Computed values

The (110) antiphase boundary in cubic BN (F-43m, #216) (with in-plane displacement from the ideal configuration, biaxial strain ε∥ = +2%, fault repeat distance 30 Å) was studied in HSE06 on r²SCAN geometries (remark: not checked against measurements), where its calculated band gap narrowing equals 1.230 eV, its valence band edge relative to the perfect crystal's equals 1.174 eV, its conduction band edge relative to the perfect crystal's equals -0.056 eV and its calculated band gap without the fault equals 5.604 eV.

Within TASK on r²SCAN geometries, the (110) antiphase boundary in cubic ZnTe (F-43m, #216) (laterally displaced from the ideal geometry, in-plane biaxial strain ε = −2%, periodic faults 31 Å apart) (remark: not checked against measurements) is found to have a calculated band gap narrowing of 1.686 eV, a valence band edge relative to the perfect crystal's of 0.494 eV and a conduction band edge relative to the perfect crystal's of -1.192 eV.